Computed values

Compound & Space group & Functional & Remark & Energy relative to the composition-weighted average of Zr2TiGe2 and Nb2TiGe2 in their P4/mbm forms [meV atom⁻¹] \\
\hline
ZrNb3Ti2Ge4 & Amm2 & MS1 & doubtful: it includes the strain energy of another functional's geometry & -0.712 \\